When an O atom (bonded to 1 In and 3 Zn; 3.88 Å from the defect) at an O vacancy (charge 0; the missing O was bonded to 1 In, 1 Ga and 1 Zn; nearest metals In at 1.6 Å, Ga at 1.6 Å, Zn at 2.7 Å, Zn at 3.1 Å and Ga at 3.4 Å) in amorphous InGaZnO4 is calculated with HSE06 on r2SCAN geometries (remark: such values missed their lab check; a learned potential made the glass), the C_Q (e²qQ/h) of ¹⁷O is -1.15 MHz.